Computed values

## GaNi2SbZr2 (space group Fdd2, no. 43)
HSE results
calculated largest Eg near the Fermi energy: 0.727 eV
calculated energy separation between the highest filled and lowest empty states: 0.727 eV

## Pt2ScSi(010) (space group Cmcm, no. 63), 14.6 Å film
vdW-DF-cx results
electronic density of states near the Fermi level (within about 0.2 eV): 0.289 states/eV per atom

## Cu13O26Sc12Ti (space group R-3, no. 148)
r2SCAN0 results
calculated energy separation between the highest filled and lowest empty states: 3.574 eV
largest atomic spin magnetic moment: 0.792 μB

## CdCu2GeSe3Te (space group Cm, no. 8), substitutional Bi impurity at the Te site (Bi_Te), 1 in 4
r²SCAN results
ΔE_sub: 1.34 eV

## ordered Sr0.5Ca0.5GeN (space group P21/m, no. 11)
HSE results
electronic density of states near the Fermi level (within about 0.4 eV): 0.154 states/eV per atom

## CCdN2(10-10) (space group R-3m, no. 166), 4.1 Å film
r²SCAN results
average nearest-neighbor distance ⟨dNN⟩: 1.472 angstrom
extent of the slab's atomic coordinates along the surface normal: 3.601 angstrom
minimum interatomic distance: 1.188 angstrom

## AsLaNiRhSn(100) (space group P4/nmm, no. 129), 8.6 Å film
HSEsol results
WF: 4.13 eV

## Cd2S3Se3Zn4 (space group Pm, no. 6), substitutional I impurity at the Se site (I_Se) (site 2 of 3), 1 in 6
r²SCAN results
ΔE_sub: 1.94 eV

## CN2Nb2Ta (space group P-6m2, no. 187), substitutional W impurity at the Nb site (W_Nb) (next to 3 C and 3 N), 1 in 16
SOGGA results
remark: doubtful: it includes the strain energy of another functional's geometry
ΔE_sub: 1.38 eV

## AlCdCuTe3(010) (space group Cm, no. 8), 6.5 Å film
HSE results
specific surface energy: 0.31 J/m²

## Mo3Si8Ta3 (space group Amm2, no. 38)
MACE-MPA-0 (machine-learned potential) results
bulk modulus: 241 GPa

## BaMgO2(010) (space group Pnma, no. 62), 6.9 Å film
MACE-MPA-0 (machine-learned potential) results
remark: doubtful: the cells may differ in a second way, such as a distortion that only some of them made, so their differences needn't come from the stated change
specific surface energy: 0.59 J/m²

## Al2CaO4 (space group P21/m, no. 11), substitutional Hg impurity at the Al site (Hg_Al) (site 2 of 2), 1 in 16
HSE results
calculated largest Eg near the Fermi energy: 3.522 eV
calculated energy separation between the highest filled and lowest empty states: 1.901 eV
net spin magnetisation per cell: 1 μB
largest atomic spin magnetic moment: 0.282 μB

## ordered SrZn2Ge0.5Si1.5 (space group P-4m2, no. 115), substitutional Al impurity at the Si site (Al_Si) (4-fold site), 1 in 12
HSEsol results
remark: doubtful
electronic density of states near the Fermi level (within about 0.4 eV): 0.148 states/eV per atom

## Cl4Cs2O2Pu(001) (space group C2/m, no. 12), 17.7 Å film
HSEsol results
EA: 4.80 eV

## CuIn2Sb2 (space group P21/c), (001) surface, 5.6 Å film
r2SCAN+D4+SOC results
remark: doubtful
electronic density of states near the Fermi level (within about 0.2 eV): 0.267 states/eV per atom

## Ca3S8Sc3Zn (space group R-3m, no. 166)
HSE results
electronic density of states near the Fermi level (within about 0.4 eV): 0.224 states/eV per atom

## TiMo2S3Se3 (space group Cm), sheet, 2 layers
HSE06+D3 results
average nearest-neighbor distance ⟨dNN⟩: 2.414 angstrom
height difference Δz between the highest and lowest atoms: 9.758 angstrom
average interlayer spacing: 6.343 angstrom

## Al2HfTi2, thin film exposing the (100) face, about 7 Å thick (on the ordered crystal's own axes), with In for the outermost Al
GGA-PBEsol results
WF: 4.05 eV

## CsF6Pd (space group R-3m, no. 166)
HSE results
electronic density of states near the Fermi level (within about 0.4 eV): 0.754 states/eV per atom

## Co3Mn5 (space group Cmmm, no. 65), neutral Co-site vacancy (V_Co) (next to 2 Co and 10 Mn), 32-atom cell
GGA-PBEsol results
remark: doubtful
avg. 1NN radial relaxation around the defect (+ outward, − inward): -0.031 angstrom
maximum host-atom displacement: 0.057 angstrom

## AuCo3Sn2 (space group P-3m1, no. 164)
GGA-PBEsol results
shear sound speed (polycrystalline): 2.146 km s⁻¹
elastic Debye temperature θD: 296.0 K

## Bi2Te3, neutral Bi-site vacancy (V_Bi) (6-fold site) in a sheet, 30-atom cell
GGA-PBEsol results
remark: doubtful
WF: 4.10 eV

## YZrGe (space group P4/nmm), (100) surface, 4.1 Å film
GGA-PBEsol results
WF: 3.18 eV